First-principles data

Compound  Space group  Case  Theory  Length of the most stretched W–C bond at 14% shear strain [angstrom]  Length of the most stretched W–C bond at 15.1% shear strain [angstrom]  Length of the most stretched W–C bond at 17.5% shear strain [angstrom]
hexagonal WC  P-6m2  structure type WC, shear plane (10-10), shear direction [0001], other σ_ij = 0  r2SCAN  2.448  2.482  2.560